DFT results

α-cristobalite SiO2(101) surface with 4.9 single silanol groups per nm², band of the Si-H stretch of SiH2 bonded to N and O (2 modes per cell) at the reacting site after the step O-SiMe3* + SiH2(NEt2)2 → O-SiH2(NEt2)* + SiMe3(NEt2) (earlier: SiMe3(NMe2) binds at O-H and loses NMe2 as HNMe2), supercell cross-section 1.6 nm²; DFT-PBEsol (remark: not checked against measurements; the product may have lower forms; rough, from few k-points); IR intensity per cell summed over both in-plane directions: 180 km/mol
β-Si3N4(0001) with NH2 and NH coverages of 6.0 and 6.0 nm⁻², band of the rock of NH2 bonded to Hf (one mode per cell) at the reacting site after the step N-HfCl(NH2)2* + NH3 → N-Hf(NH2)3* + HCl (earlier: HfCl4 binds at N-H and loses Cl as HCl, then NH3 replaces the grafted group's Cl with NH2, releasing HCl (twice)), supercell cross-section 1.5 nm²; r2SCAN+rVV10 (remark: not checked against measurements; the product may have lower forms; less sure, as it couples to atoms that were held); infrared intensity per cell for polarization perpendicular to the surface: 14 km/mol